Within EAM (force field), orthorhombic CoPdNi3 (space group #44) (+2.4% uniaxial strain along [001], other dimensions held) is found to have an energy difference ΔE with respect to the unstrained lattice of 4.330 meV per atom and a uniaxial stress (+ tensile, − compressive) of 4.669 GPa.
Within vdW-DF-cx, tetragonal GaAl4N2P3 (space group #119) (+1% uniaxial strain along [001]) is found to have an energy difference ΔE with respect to the unstrained lattice of 0.393 meV per atom and a uniaxial stress (+ tensile, − compressive) of 0.738 GPa.
orthorhombic ordered Hf0.5Ti0.5Si2 (space group #22) (+1.2% biaxial strain in the (001) plane) was studied in GGA-PBEsol (remark: doubtful), where its energy difference ΔE with respect to the unstrained lattice equals 4.291 meV per atom.
L21 TaCo2Al (-1% biaxial strain in the (001) plane) was studied in EAM (force field), where its energy difference ΔE with respect to the unstrained lattice equals -0.384 meV per atom and its mean in-plane stress σ_∥ (positive = tensile) equals 0.601 GPa.
Within r2SCAN+D4, triclinic In3Ga3NP4As (space group #1) (+0.75% biaxial strain in the (010) plane) is found to have an energy difference ΔE with respect to the unstrained lattice of 1.183 meV per atom and a mean in-plane stress σ_∥ (positive = tensile) of 1.186 GPa.
Within PET-OMAD-S (machine-learned potential), trigonal Nb5WC3N3 (space group #156) (-0.75% biaxial strain in the (10-10) plane) is found to have an energy difference ΔE with respect to the unstrained lattice of 2.307 meV per atom and a mean in-plane stress σ_∥ (positive = tensile) of -4.740 GPa.
Within r2SCAN+D3(BJ), monoclinic YLuCl2Br4 (space group #5) (+1.5% biaxial strain in the (001) plane, other dimensions held) is found to have an energy difference ΔE with respect to the unstrained lattice of 1.572 meV per atom and a mean in-plane stress σ_∥ (positive = tensile) of 0.612 GPa.
Within MACE-MPA-0 (machine-learned potential), trigonal Co2Al3 (space group #164) (+2% biaxial strain in the (11-20) plane) is found to have an energy difference ΔE with respect to the unstrained lattice of 8.728 meV per atom and a mean in-plane stress σ_∥ (positive = tensile) of 4.891 GPa.